DFT results

amorphous form of InGaZnO4, O atom (neighbours Ga at 1.82 Å (which has 4 O), Zn at 1.97 Å (4 O), In at 2.12 Å (5 O); 4.28 Å from the defect) at an O vacancy holding one H (charge 0; as H on metal; the missing O was bonded to 1 In, 2 Ga and 1 Zn; nearest metals Ga at 1.8 Å, Zn at 2.1 Å, In at 2.3 Å, Ga at 2.4 Å and In at 3.3 Å) by LAK on r2SCAN geometries (remark: a learned potential made the glass; it may ionize in a larger cell; this form is never the stable one in HSE06) → spin-up minus spin-down s-electron count in the atomic PAW sphere 0.006 electrons, atomic p spin population (PAW sphere) 0.049 electrons